First-principles data

With LDA, we obtain for a neutral Ta-on-W antisite in Ta2WMoC4 [P3m1] (32-atom cell, from the pure elements) (remark: doubtful: it includes the strain energy of another functional's geometry) a ΔEf of -0.03 eV.

With r2SCAN-L, we obtain for a neutral Nb vacancy defect in Ba3Nb2O9Ti [P-3m1] (30-atom supercell, elemental reference states) (remark: doubtful: it includes the strain energy of another functional's geometry) a ΔEf of 5.57 eV.

With GGA-PBEsol, we obtain for a neutral Se antisite on the Bi site in Bi2GeSe4 [R-3m] (+0.8% biaxial strain in the (0001) plane of the ordered structure, 28-atom supercell, referenced to the pure elements) a ΔEf of -0.16 eV.

With GGA-PBEsol, we obtain for a neutral W antisite on the Ta site in Mo2Si3Ta2W [C2/c] (32-atom supercell, elemental reference states) a ΔEf of 0.68 eV.

With HSE, we obtain for a neutral La vacancy defect in AgCu4Ge3La2 [P-4m2] (30-atom supercell, elemental reference states) (remark: doubtful: it includes the strain energy of another functional's geometry) a ΔEf of 4.69 eV.

With r2SCAN+D3(BJ)-ATM, we obtain for a neutral Ga antisite on the Pt site in Ba2GaGePt6 [R-3m] (30-atom supercell, elemental reference states) a ΔEf of 0.47 eV.

Calculations on a neutral Y-on-Ir antisite in Y3Ir2Ga9 [C2/m] (28-atom cell, from the pure elements) with r2SCAN+D3(BJ) (remark: doubtful: it includes the strain energy of another functional's geometry) yield a ΔEf of 2.02 eV.

With LDA, we obtain for neutral interstitial F in AlFeH6Na [P312] (72-atom supercell, elemental reference states) (remark: doubtful: it includes the strain energy of another functional's geometry) a ΔEf of -3.80 eV.

Calculations on a neutral I vacancy defect (6-fold site) in CsI2Li [P4/nmm] (64-atom supercell, elemental reference states) with GGA-PBEsol yield a ΔEf of 3.70 eV.

With r²SCAN, we obtain for a neutral I-on-Ge antisite in RbGeBr2I [P21/m] (30-atom cell, from the pure elements) a ΔEf of 1.69 eV.

Calculations on a neutral Zn antisite on the Rh site (6-fold site) in Rh2SrZn2 [I4/mmm] (30-atom supercell, elemental reference states) with r²SCAN yield a ΔEf of 0.02 eV.

Calculations on a neutral Pt vacancy defect in NbPtS3Se [Pm] (24-atom supercell, elemental reference states) with r2SCAN+D3(BJ) yield a ΔEf of 0.59 eV.

With GGA-PBEsol, we obtain for neutral interstitial H in In3Mg2Ni3 [P63/mcm] (32-atom supercell, elemental reference states) a ΔEf of -0.26 eV.

Calculations on a neutral Al vacancy defect (site 1 of 4) in Al7As4Sb3 [Imm2] (28-atom supercell, elemental reference states) with HSE (remark: doubtful: it includes the strain energy of another functional's geometry) yield a ΔEf of 4.22 eV.

Calculations on a neutral C vacancy defect (site 3 of 3) in C4O3Ti8 [C2/m] (30-atom supercell, elemental reference states) with r²SCAN yield a ΔEf of 1.75 eV.

With MACE-MPA-0+D3(BJ) (machine-learned potential), we obtain for a neutral S vacancy defect in Hf2SSe5Ti [P3m1] (36-atom supercell, elemental reference states) a ΔEf of 3.95 eV.

With HSE, we obtain for a neutral K vacancy defect in AuK2Na3O4 [C2/m] (30-atom supercell, elemental reference states) (remark: doubtful: it includes the strain energy of another functional's geometry) a ΔEf of 2.67 eV.

With OFR2, we obtain for a neutral As vacancy (site 1 of 2) in In5As4Sb [Cm] (30-atom cell, from the pure elements) (remark: doubtful: it includes the strain energy of another functional's geometry) a ΔEf of 2.72 eV.

Calculations on a neutral Pb vacancy (site 1 of 5) in Pb5S3SeTe [Imm2] (30-atom cell, from the pure elements) with GGA-PBEsol yield a ΔEf of 1.89 eV.

Calculations on a neutral Te antisite on the W site in MoTe8Ti2W [P-6m2] (48-atom supercell, elemental reference states) with r2SCAN+SOC (remark: doubtful: it includes the strain energy of another functional's geometry) yield a ΔEf of 2.66 eV.

Calculations on a neutral Ca antisite on the La site in CaInLa2O [P4/mmm] (30-atom supercell, elemental reference states) with SevenNet-l3i5 (machine-learned potential) yield a ΔEf of 0.02 eV.

With r2SCAN+rVV10, we obtain for a neutral Co antisite on the Zn site in Co4ScZn [F-43m] (24-atom supercell, elemental reference states) (remark: doubtful: it includes the strain energy of another functional's geometry) a ΔEf of 0.50 eV.

Calculations on a neutral Ag vacancy defect (site 4 of 4) in Ag4Al7 [P1] (Al-rich environment, 33 atoms per supercell) with LDA (remark: doubtful: it includes the strain energy of another functional's geometry) yield a ΔEf of 0.74 eV.

Calculations on a neutral Al vacancy in BaCaCuAl [R3m] (28-atom cell, from the pure elements) with GGA-PBEsol yield a ΔEf of 1.00 eV.

Calculations on a neutral Cs vacancy defect (11-fold site) in Cs2Sb [Pnma] (Cs-rich environment, 48 atoms per supercell) with TM (remark: doubtful: it includes the strain energy of another functional's geometry) yield a ΔEf of 1.17 eV.

Calculations on a neutral Al antisite on the Mo site in AlMo2 [P-3m1] (Al-rich environment, 27 atoms per supercell) with r²SCAN yield a ΔEf of -0.28 eV.

Calculations on a neutral Fe vacancy defect (site 3 of 4) in Fe8MgSc3 [R3m] (36-atom supercell, elemental reference states) with GGA-PBEsol yield a ΔEf of 2.54 eV.

With GGA-PBEsol, we obtain for a neutral Ru antisite on the Ir site (next to 6 La and 1 Ru) in Ir2La6RhRu [R3] (30-atom supercell, elemental reference states) a ΔEf of 1.09 eV.

Calculations on a neutral H interstitial in NaGeP [P63mc] (24-atom cell, from the pure elements) with LDA (remark: doubtful: it includes the strain energy of another functional's geometry) yield a ΔEf of 0.46 eV.

Calculations on a neutral Cd vacancy in MgCd6ZnSe8 [I-4m2] (32-atom cell, from the pure elements) with LDA (remark: doubtful: it includes the strain energy of another functional's geometry) yield a ΔEf of 3.53 eV.

With GGA-PBEsol, we obtain for a neutral Zr vacancy defect (17-fold site) in CSn3Zr5 [P63/mcm] (36-atom supercell, elemental reference states) a ΔEf of 4.39 eV.

Calculations on a neutral Se vacancy defect (next to 4 Zn) in CdSe2Te2Zn3 [R3m] (32-atom supercell, elemental reference states) with SevenNet-l3i5 (machine-learned potential) yield a ΔEf of 3.02 eV.